First-principles data

HSE predicts that B-Ta2O5 in C2/c has a theoretical E_g of 4.7 eV. In the lab, Ta2O5 (phase not stated) shows a band gap of 3.85 eV (crystalline).

r²SCAN predicts that LiBa2CuF6 in Fm-3m has a theoretical E_g of 1.7 eV.